Calculated properties

Al(111) (clean surface), O atom (bonded to C, and to Al of the surface; one of 2 alike) of intact adsorbed CO2, coverage 0.91 per nm² by r2SCAN on r2SCAN+rVV10 geometries (remark: at best metastable, as a reacted form is lower) => Bader effective charge of oxygen in the ground state -1.37 e, q_Bader(O) with the core hole (hole charge included) -0.85 e, Bader electrons gained by the adsorbate upon core-hole creation (overestimates the charge transfer) 0.79
gallium at a Σ = 17 (410)[001] symmetrical tilt boundary in an fcc copper bicrystal, substituting for Cu 2.2 Å from the boundary plane, one solute atom per 0.79 nm² by DFT-r2SCAN (remark: this method missed its lab check) => impurity segregation energy with respect to the substitutional position in bulk Cu (negative = attractive) -0.06 eV
near-interface Si-O bond in monoclinic HfO2(001) on a-SiO2, 0.6 Å into the amorphous SiO2 from interface 1, total charge 0, reaction: Si-O + HCl → Si-Cl + H-O by r2SCAN+rVV10 (remark: one path at one site in one model; the bonds that change differ from those named; an end point may not be fully relaxed; not checked against measurements) => energy of the initial state with respect to the neutral site plus free HCl -0.39 eV, energy at the top of the minimum-energy path relative to the unreacted neutral site and isolated HCl 1.62 eV, energy change from the isolated neutral site and gaseous HCl to the final state 0.94 eV
one S atom on freestanding h-BN monolayer with a V_B defect having its 3 rim sites occupied by substitutional O, where it lands by HSE06-D3(BJ) on r2SCAN+rVV10 geometries => calculated band gap at Γ for a periodic sheet of 71 atoms 4.51 eV
amorphous In-Ga oxide (In:Ga = 1:1), Ga atom (bonded to 5 O; 2.69 Å from the defect) at interstitial H (charge +1; as a hydroxyl; nearest metals In at 2.5 Å, Ga at 2.7 Å, In at 2.7 Å, In at 2.8 Å and Ga at 2.9 Å) by DFT-r2SCAN (remark: such values missed their lab check; a learned potential made the glass) => ⁷¹Ga quadrupole coupling C_Q (eQV_zz/h) 24.6 MHz, quadrupolar asymmetry 0.57
AlN(10-10), with one NH2 on each top Al and one H on each top N, reaction N-AlMeCl* + NH2 → N-AlCl(NH2)* + Me (ligand's substitution by a radical; following N-H* + AlMe2Cl → N-AlMeCl* + CH4; the grafted Al is bonded to one N and one NH2 of the surface), 0.93 nm² cell by r2SCAN+rVV10 (remark: not checked against measurements) => reaction energy from separated reactants to separated products -1.21 eV, reaction energy from isolated reactants to adsorbed products (before desorption) -1.42 eV, desorption energy E_des of the gaseous product 0.21 eV
(100) germanium with a 2×1 dimer reconstruction and every dimer atom singly H-terminated, etch step (*Ge)2(*GeH)GeCl + HF(g) → (*Ge)2GeClF + *GeH2 (HF breaking the Ge-Ge dimer bond), 1.28 nm² cell by r2SCAN+rVV10 => Ge-F distance at the transition state (a bond that the reaction forms) 2.22 Å, Ge-H distance at the transition state (a bond that the reaction forms) 2.05 Å, scissile F–H bond length in the transition structure 1.01 Å, TS bond distance of the Ge–Ge bond cleaved in the reaction 3.23 Å
In-Ga-Zn oxide (amorphous, 1:1:4 metal atomic ratio), Zn atom (bonded to 4 O at 1.92 to 2.08 Å), defect-free, quenched sample 6 by LAK on r2SCAN geometries (remark: such values missed their lab check; a learned potential made the glass) => ⁶⁷Zn quadrupole coupling constant (C_Q) 21.1 MHz
isolated Lu⁰–Re⁰ atom pair, lowest electronic state found, head-on collision, by centre-of-mass energy by scalar-relativistic MP2 (remark: not checked against measurements; lacks spin-orbit coupling, which matters here; far from CCSD(T), as second order isn't enough) => r_min(E = 3 eV) 1.755 Å, r_min(E = 10 eV) 1.583 Å, r_min(E = 30 eV) 1.406 Å
ferroelectric orthorhombic Hf0.5Zr0.5O2 (space group Pca21) with 1.56% of the anion sites occupied by S, stress-free, one quasi-random Hf16Zr16O63S cell, single domain, axis 1 the long one and 3 along the polarization as counted from fluorite by DFT-HSE06 (remark: not checked against measurements) => piezoelectric strain constant d33 -2.1 pm/V, piezoelectric strain constant d31 -4.0 pm/V, piezoelectric strain constant d32 -2.1 pm/V, piezoelectric strain constant d15 -3.7 pm/V, piezoelectric strain constant d24 6.9 pm/V, effective thin-film piezoelectric constant d33,f, clamped in plane, along c -3.78 pm/V
zircon (ZrSiO4), Y–La complex (Y_Zr–La_Zr), in its lowest form at each charge by DFT-HSE06 (remark: the supercell may bias an open shell's anisotropy; not checked against measurements) => variation in defect formation energy with Fermi level at the top of the valence band, charge state -1, isotropic volume change of -1.5% 546 meV, variation in defect formation energy with Fermi level at the top of the valence band, charge state -1, isotropic volume change of +1.5% -541 meV, strain-induced shift in formation energy under -2% in-plane biaxial strain on (001), q = -1, EF = E_VBM 901 meV, strain-induced shift in formation energy for the lowest-energy defect orientation, uniaxial stress along [100], -1% strain, q = -1, EF = E_VBM 192 meV, strain-induced shift in formation energy for the lowest-energy defect orientation, uniaxial stress along [100], +1% strain, q = -1, EF = E_VBM -208 meV
h-BN [P63/mmc], O on N's site next to interstitial H, at the measured lattice, charge +1, spin 1/2, about Cs symmetry, nucleus: N with 3 B at 1.44 to 1.46 Å, 2.16 Å from the atom with the most spin, mean of 2 alike by r2SCAN on HSE06 geometries (remark: in a test radical the isotropic part was over 25% off the all-electron value) => isotropic part of the nitrogen-14 hyperfine tensor 15.6 MHz, nitrogen-14 anisotropic hyperfine parameter (A∥ − a)/2 7.80 MHz
wurtzite-type Al0.67Sc0.33N with zinc substituted on 2.08% and titanium on 2.08% of the cation sites, stress-free, one quasi-random Al30Sc16TiZnN48 cell, uniform polarization reversal through the layered hexagonal structure by r2SCAN+rVV10 (remark: not checked against measurements) => energy barrier for polarization reversal 71.3 meV per formula unit, energy offset of the reversed-polarization state from the starting state, without dopant migration 7.6 meV per formula unit, Ps = ΔP/2 along the c axis 108.8 μC/cm²
In-Zn-O in the amorphous phase (In:Zn at. ratio 2:1), O atom (neighbours In at 2.13 Å (which has 6 O), In at 2.13 Å (4 O), In at 2.17 Å (5 O), In at 2.39 Å (6 O); 2.36 Å from the defect) at an O vacancy (charge 0; the missing O was bonded to 3 In; nearest metals In at 1.6 Å, In at 2.0 Å, In at 2.1 Å, Zn at 3.6 Å and Zn at 3.6 Å), 1 eV broadening, energy scale calibrated to ZnO's measured peak by r2SCAN with a full core hole (remark: not checked against measurements; a learned potential made the glass) => O K-edge σ_abs at peak 1 of 2 0.83 Mb, O K-edge XAS peak cross-section (peak 2 of 2) 0.79 Mb
tungsten [Im-3m], ordered alloy with bismuth at a site fraction x = 1/16 on the tungsten sublattice, neutral W15Bi cell of symmetry Pm-3m, in tension along [100], other stresses relaxed by DFT-r2SCAN => true tensile stress σ at ε = 1% 3.16 GPa, true tensile stress σ at ε = 2.5% 7.45 GPa, true tensile stress σ at ε = 5% 13.5 GPa, true tensile stress σ at ε = 7.5% 18.2 GPa, true tensile stress σ at ε = 10% 21.1 GPa, true tensile stress σ at ε = 12.5% 22.6 GPa
hydroxylated monoclinic ZrO2 (-111) facet with 4.5 μ-OH groups per nm², O atom (bonded to C, and to Zr of the surface) of intact adsorbed butanal, coverage 0.75 per nm² by r2SCAN on r2SCAN+rVV10 geometries (remark: a bond of the surface opens) => Bader effective charge of oxygen in the ground state -1.27 e, q_Bader(O) with the core hole (hole charge included) -0.74 e, Bader electrons gained by the adsorbate upon core-hole creation (overestimates the charge transfer) 0.30
In-Ga-Zn oxide (amorphous, 1:4:1 metal atomic ratio), O atom (bonded to 3 Ga; 3.43 Å from the defect) at interstitial H (charge +1; as a hydroxyl; nearest metals Ga at 2.4 Å, Ga at 2.4 Å, Ga at 2.8 Å, Zn at 3.0 Å and Ga at 3.1 Å) by DFT-r2SCAN (remark: not checked against measurements; a learned potential made the glass; without the cell's charged background, about 0.2 eV higher per unit of positive charge; with the core hole its sign may differ) => O 1s binding energy shift without final-state effects, relative to the O average in the defect-free film 0.09 eV, initial-state O 1s core-level binding energy shift relative to the same atom in the defect-free structure 0.10 eV
acid hydrolysis of the Ti–O bond in the TiO2 cluster model Ti(OH)3-OTi(OH)3 by aqueous H3O⁺, no further explicit waters, etchant at 1 mol/L, hydrolysis by ωB97M-V/SMD//B3LYP-D4 (remark: this method missed its lab check; the metal has fewer neighbors than in many solids, so may react far more easily than its film; the metal may hold too few waters; with so few waters the barrier may be far off; ωB97M-V's barriers on metals are below measured ones; forms with a further bridge, which can be much lower, were left out) => effective activation Gibbs energy at 25 °C (maximum rise above the lowest preceding minimum, reactants included) 52.3 kJ mol⁻¹, log10 of the Eyring rate constant per bond (s⁻¹) at 25 °C and 1 M etchant 3.6
gas-phase dissociative ionization e⁻ + Cr(CO)5(SMe2) → Cr(CO)5 + Me2S⁺ + 2 e⁻ by r2SCAN-D4//ωB97X-D3(BJ) (remark: not checked against measurements) => thermochemical threshold Eth(0 K) 9.87 eV
acid hydrolysis of the Si–O bond in the SiO2 cluster model Si(OH)2F-OSi(OH)3 by aqueous H3O⁺, 2 further explicit waters, etchant at 1 mol/L, associative path by PBE0-D3(BJ)/SMD//B3LYP-D4 (remark: this method missed its lab check; the change with temperature is unreliable; probably too high, as the hydronium must stay beside the bond) => log10 of the Eyring rate constant per bond (s⁻¹) at 80 °C and 1 M etchant -1.3, log10 of the Eyring rate constant per bond (s⁻¹) at 160 °C and 1 M etchant -0.6
monolayer boron phosphide on a polar monolayer of α-In2Se3-type Ga2Se3, 2×2 on √3×√3 cells, rotated by 30°, the polar layer strained to fit, the polar layer's dipole towards boron phosphide, which lies on its fourfold side by rev-vdW-DF2 with spin-orbit coupling (remark: not checked against measurements) => valence band offset (boron phosphide's edge minus the polar layer's) -0.621 eV, valence band edge of boron phosphide relative to the vacuum below the polar layer -6.555 eV, conduction band offset (boron phosphide's edge minus the polar layer's) -0.656 eV, conduction band edge of boron phosphide relative to the vacuum below the polar layer -5.651 eV
InAlP2 [P-4m2], Li substitutional on In (Li_In) by DD-RSH-CAM => r_min(Li–P), charge state q = 0 2.47 Å, lithium displacement from the lattice site in the 0 charge state 0.01 Å, r_min(Li–P), charge state q = -1 2.40 Å, lithium displacement from the lattice site in the -1 charge state 0.07 Å, r_min(Li–P), charge state q = -2 2.42 Å, lithium displacement from the lattice site in the -2 charge state 0.02 Å
amorphous La2Hf2O7, one H2O molecule by r2SCAN on r2SCAN+rVV10 geometries (remark: not checked against measurements; a learned potential made the glass; for the intact gas, which may also react with the glass; in some cells a lower site may be missing, or the energy may include a settling of the glass) => solution energy at the most stable site (relative to the free gas, negative if bound, median of 2 cells) -0.51 eV
α-alumina, Nb substitutional on Al (Nb_Al), charge 0, spin 1, about C3 symmetry, nucleus: O with 3 Al at 1.84 to 2.01 Å and 1 Nb at 2.12 Å, 2.12 Å from the atom with the most spin, mean of 3 alike by DFT-HSE06 => isotropic ¹⁷O hyperfine constant A_iso -1.04 MHz, electron–nuclear dipolar coupling constant T for ¹⁷O (A∥ = A_iso + 2T) -1.29 MHz, e²qQ/h for ¹⁷O 2.64 MHz, η_EFG 0.50, Voronoi atomic spin population ρ 0.045 electrons, l = 1 component of the spin population in the atom's PAW sphere 0.007 electrons